We ran r2SCAN ΔSCF on r2SCAN+rVV10 geometries on a C atom (bonded to 3 H and P; one of 3 alike) of intact adsorbed PMe3 on clean Cu(111) surface (coverage 1.14 per nm²) (remark: its lab check passed, but had no case like this; the hole is probably overscreened in this small cell) and found that its EB(C 1s) (EF = 0, calibrated to one experimental line) is 284.94 eV.
We ran PBEsol ΔSCF on r2SCAN geometries on O in an interstitial position neighboring O in an interstitial position in diamond cubic Si (No. 227) (charge 0, atom: O with 2 Si at 1.62 to 1.64 Å, part of the defect) (remark: such values missed their lab check; one k-point can split like atoms by about 0.3 eV) and found that its ΔEB(O 1s) relative to O_i (q = 0) is 0.20 eV.
We ran rev-vdW-DF2 on the band of the N-C stretch of CH3 bonded to N (mixed with the C-C stretch of CH3 bonded to C; the 2nd highest in wavenumber of 3 such; one mode per cell) at the reacting site after the step N-H* + Hf(NEtMe)4 → N-Hf(NEtMe)3* + HNEtMe on (NH₂ + H)/AlN(101̄0) at full coverage (one NH₂ atop each surface Al, one H atop each surface N) (0.9 nm² cell) (remark: not checked against measurements; the product may have lower forms) and found that its IR band intensity per simulation cell (electric field along the surface normal) is 4.2 km/mol.
We ran PW6B95-D3(BJ)//ωB97X-D3(BJ) on the reactant complex of the gas-phase reaction Ru(tmm)(CO)2 + C6H5OH → RuH(OC6H5)(tmm)(CO)2 (singlet; second reactant: a molecular model of a phenolic hydroxyl; surface modeled: an oxidised carbon mask, or a resist; tmm: trimethylenemethane) (remark: not checked against measurements) and found that its enthalpy at 298 K with respect to the infinitely separated reactants is -74.2 kJ/mol.
When the reaction O-H* + AlMe2(OiPr) → O-AlMe(OiPr)* + CH4 (first ligand exchange) on hydroxylated monoclinic HfO2(-111), with 2.3 terminal OH and 2.3 bridging OH per nm² (1.31 nm² cell) is calculated with RPBE//r2SCAN+rVV10 (remark: r2SCAN+rVV10 missed its lab check on barriers), the reaction barrier with respect to the adsorbed initial state is 0.55 eV, the ΔE‡ relative to separated reactants is -0.36 eV and the reverse barrier height measured from the adsorbed product state is 2.04 eV.
When aqueous Si-N scission with OH⁻ as the etching species (Si(CH₃)₂(NH₂)-NHSiH₃ cluster for SiCN) (3 further explicit waters, etchant at 1 mol/L, associative path) is calculated with ωB97M-V/SMD//B3LYP-D4 (remark: this method missed its lab check; ωB97M-V's Si-N barriers are far below those from measured etch rates), the free energy of activation ΔG_act (25 °C, max. rise from reactants or any prior minimum) is 85.1 kJ/mol, the log10 of the per-bond transition state theory rate in s⁻¹ at 25 °C in 1 M etchant is -2.1 and the base-10 logarithm of the second-order rate constant per bond in L/(mol·s) from the Eyring equation at 25 °C and infinite dilution is -2.1.
We ran rev-vdW-DF2//r2SCAN+rVV10 on the etch step (*O)SiCl3 + HCl(g) + H2O(g) → *OH + H2O(g) + SiCl4(g) (HCl breaking the last Si-O back bond, with H2O as the proton's relay; once the site has reacted with 1 HCl) on α-quartz SiO₂(0001) slab at a geminal hydroxyl coverage of 9.7 OH/nm² (1.44 nm² cell) (remark: r2SCAN+rVV10 missed its lab check on barriers) and found that its E(TS) − E(separated reactants) is 0.24 eV, its back-reaction barrier from an intermediate is 1.68 eV and its overall Ea (max. rise from any state to a later one, incl. desorption) is 1.36 eV.
When Al/Ir-terminated IrAl(110) with Cl in a subsurface interstitial position (2.0 Cl atoms/nm², most stable site 2.15 to 4.3 Å deep) is calculated with rev-vdW-DF2 (remark: a whole plane shifted sideways, so it may depend on the slab's size), the greatest distance moved by a host atom is 0.78 Å and the host-lattice strain energy is 4.91 eV.
When the decomposition of surface-bound CH₃CC to surface-bound CH₂CC and hydrogen adatom on Mo(111) is calculated with rev-vdW-DF2 (remark: not checked against measurements), the reaction energy with each species adsorbed separately is -0.35 eV.
We ran r2SCAN+rVV10 on an unsupported (011) nanosheet comprising 8 cationic layers of orthorhombic Pca21-Hf₀.₅Zr₀.₅O₂ (polar axis c, Hf and Zr in alternate planes, with 1 NH3 taken up on each face per 37 Å² cell) (remark: the same calculation in HSE06 missed its lab check; it may have no barrier to the lower form; sensitive to the arrangement of H; only metastable; the k-mesh can miss a band edge) and found that its ionisation energy from the bulk band edge (polarisation's positive face) is 5.54 eV and its E_vac − E_VBM(bulk) at the negative polar surface is 7.62 eV.
When HF₂⁻-mediated Si–O cleavage of SiF₃-OGe(OH)₃, a cluster model of oxidized SiGe, in aqueous solution (3 further explicit waters, etchant at 1 mol/L, associative path) is calculated with LC-ωPBE-D3(BJ)/SMD//B3LYP-D4 (remark: this method missed its lab check), the Gibbs free energy of association of the separated reactants into the reactant complex at 25 °C is 9.8 kJ/mol, the relative Gibbs energy of intermediate 1 (adduct, 25 °C, separated reactants = 0) is -29.2 kJ/mol, the Gibbs free energy change from the free reactants to the second transition state (formation of the Si–F bond and 4 hydrogen transfers) at 25 °C is -0.9 kJ/mol, the Gibbs free energy change from the separated reactants to the second intermediate, an adduct, at 25 °C is -42.9 kJ/mol, the Gibbs free energy change from the isolated reactants to transition state 3 (silicon–oxygen bond scission) at 25 °C is -17.6 kJ/mol and the relative free energy of the product complex (PC) at 25 °C, with the sum of the isolated reactants set to zero is -43.7 kJ/mol.
When SiN(C(CH3)(NCH3))(CH3) adsorbed on Ru/Si-terminated CsCl-type RuSi(110) is calculated with rev-vdW-DF2, the shortest adsorbate-to-substrate N–Si bond distance is 1.94 Å, the shortest adsorbate-to-substrate Si–Ru bond distance is 2.29 Å, the minimum Si(ads)-Si(surf) bond distance is 2.58 Å, the maximum C–N bond distance in the adsorbate is 1.47 Å, the C-C bond length of the adsorbed species is 1.50 Å and the N–Si bond distance in the adsorbate is 1.82 Å.
When the etch step (*N)2(*NH)Si(CF3) + HCl(g) → (*N)2(*NH)SiCl + CHF3(g) (HCl replacing CF3) on β-Si3N4(0001) with 6.0 NH2 and 6.0 NH per nm² (1.50 nm² cell) is calculated with rev-vdW-DF2//r2SCAN+rVV10 (remark: r2SCAN+rVV10 missed its lab check on barriers), the activation energy Ea with respect to the adsorbed reactant state is 2.04 eV, the E(TS) − E(separated reactants) is 1.84 eV and the activation energy of the reverse reaction starting from the adsorbed products is 3.31 eV.
When dissociative electron ionisation of an isolated WClBr₂ molecule into WBr₂⁺, atomic chlorine and 2 outgoing electrons is calculated with B2GP-PLYP-D3(BJ)//ωB97X-D3(BJ) (remark: not checked against measurements), the thermochemical reaction threshold ΔE(0 K) is 12.25 eV.
We ran transition-state theory on ωB97M-V//r2SCAN+rVV10 on the reaction [C6H7N]* + MoO2Cl2 → [C6H7N]·MoO2Cl2 at a full inhibitor layer of aniline (bound by aniline → aniline*; 0.9 per nm²) on amorphous Al₂O₃ slab terminated by 7.2 F per nm² (1.11 nm² cell, gas at 10 Pa) (remark: not checked against measurements; one patch of a glass that a learned potential made; the slab has a lower form; with estimated vibrations) and found that its log10 of the site-normalised net rate (s⁻¹) at 250 °C, parallel reactions not considered is -9.1, its log10 of the site-normalised net rate (s⁻¹) at 400 °C, parallel reactions not considered is -6.0 and its log10 of the site-normalised net rate (s⁻¹) at 550 °C, parallel reactions not considered is -4.2.
When the Σ43 (335)[1-10] symmetric tilt grain boundary in diamond-cubic C is calculated with r2SCAN meta-GGA, the maximum interstitial hole radius (hole center to nearest nucleus) is 1.87 Å.
When monoclinic Hf₀.₅Zr₀.₅O₂, space group P21/c, with Ti substituted on 6.25% of the cation sublattice (clamped to the polar phase's (111) plane at -2% biaxial strain, in its own lowest orientation, one quasi-random Hf15Zr15Ti2O64 cell) is calculated with DFT (PBEsol) (remark: not checked against measurements; the monoclinic phase is strongly distorted), the average clamped static dielectric constant is 23.2, the out-of-plane static dielectric constant at constant strain, long axis about 55° and twofold axis about 55° off the film normal, the normal lying in its acute angle is 21.7, the average high-frequency dielectric constant ε∞ is 5.23, the lowest principal low-frequency permittivity at constant strain, electronic plus ionic is 16.9, the median principal value of the static relative permittivity tensor, constant strain is 22.7 and the largest principal static dielectric constant at fixed strain is 30.0.
We ran TASK on r2SCAN geometries on 3C-SiC (F-43m) with As on 6.25% of the C sites (3.0×10²¹ cm⁻³) (periodic array of neutral dopants, at the undoped r2SCAN lattice, no spin-orbit coupling) (remark: not checked against measurements) and found that its ΔE of the lowest split CBM level (doped minus undoped) is -0.927 eV, its spectral weight of the lowest CBM-derived level is 32 %, its shift of the second-lowest split CBM level upon doping is 0.071 eV and its spectral weight of the second-lowest sublevel of the split CBM is 66 %.
When an isolated pair of neutral F and Re atoms (lowest electronic state found, relative to the separate atoms) is calculated with scalar-relativistic LDA (remark: not checked against measurements; lacks spin-orbit coupling, which matters here), the interaction energy at a separation of 0.8 Å is 162.2 eV, the interaction energy at a separation of 0.9 Å is 92.59 eV, the interaction energy at a separation of 1 Å is 52.58 eV, the interaction energy at a separation of 1.1 Å is 28.65 eV, the interaction energy at a separation of 1.2 Å is 14.18 eV and the interaction energy at a separation of 1.3 Å is 5.601 eV.
When the reaction [C5H7O2]* + Ru(dmbd)(CO)3 → [C5H7O2]Ru(dmbd)(CO)2* + CO (Ru(dmbd)(CO)3 = tricarbonyl(2,3-dimethylbutadiene)ruthenium) at a full inhibitor layer of acetylacetone (enol) (bound by Hacac → C5H7O2* + ½ H2; 2.5 per nm²), less one molecule per cell, on clean Ru(0001) surface (1.57 nm² cell) is calculated with optB88-vdW//r2SCAN+rVV10 (remark: not checked against measurements; from a constrained structure, not a true saddle; the products lie above the transition state; the top may be a constrained point on the way into the layer), the apparent barrier (transition state vs. separated reactants) is -0.43 eV.
We ran r2SCAN-D4//ωB97X-D3(BJ) (ωB97X-V for some structures) on the gas-phase silylation MoO2(acac)2 + SiH4 → MoO2(SiH3)(acac) + Hacac (Hacac: acetylacetone (enol), acac: acetylacetonate) (remark: not checked against measurements) and found that its H(TS) − H(separated reactants) at 298 K on the singlet (S = 0) surface is 184.4 kJ/mol.
We ran B2GP-PLYP-D3(BJ)//ωB97X-D3(BJ) on gaseous BCl3 (name: boron trichloride) (remark: not checked against measurements) and found that its EA_ad is 0.47 eV and its VDE (anion) is 1.72 eV.
When diffusion of the Si self-interstitial along the (131) twin boundary in C54 TiSi2 (with a the shortest axis and c the longest) is calculated with DFT (PBEsol) (remark: not checked against measurements), the migration energy along [101̄] is 0.51 eV, the migration energy in the plane, orthogonal to [101̄] is 0.51 eV, the minimum migration barrier over directions, relative to the bulk value is 0.41 eV and the migration barrier in the easiest direction minus the bulk's, plus the segregation energy is 0.17 eV.
When the reaction [C2H3O2]* + HfCp(OMe)3 → OMe* + [C2H3O2]Hf(C5H5)(OMe)2* (HfCp(OMe)3 = (cyclopentadienyl)trimethoxohafnium) at a full inhibitor layer of acetic acid (bound by AcOH → C2H3O2* + ½ H2; 7.4 per nm²) on clean W(110) surface (1.48 nm² cell, gas at 10 Pa) is calculated with transition-state theory on r2SCAN+rVV10 (remark: not checked against measurements; from a constrained structure, not a true saddle; with estimated vibrations), the log10(A / s⁻¹) for the reaction from the adsorbed state at 250 °C is 7.1 and the log10(k/s⁻¹) from the adsorbed state at 250 °C is -40.1.